Simulation summary

Task: estimate the PBEsol result for Ni5PtRh2 (I4/mmm) (remark: doubtful: the cell and its end members may not have kept one structure).
Answer: energy of mixing from Ni3Rh and Pt3Rh in the Pm-3m structure -8.167 meV/atom